Computed values

| formula | space group | system | method | result |
|---|---|---|---|---|
| tetragonal Mn2PdFe9 | No. 123 | - | PBEsol | density 8.865 g/cm³; mean distance to the nearest neighbour 2.421 Å; lattice constant a 3.970 Å; lattice constant c 8.544 Å; mean distance from the Mn site to its 8 nearest neighbours 2.407 Å |
| CdI2-type nickel(IV) oxide | - | -3% uniaxial strain along [0001] | PBEsol+DMFT | largest lasting moment of a d shell in the paramagnet 0.039 μB; largest instantaneous moment of a d shell 1.192 μB |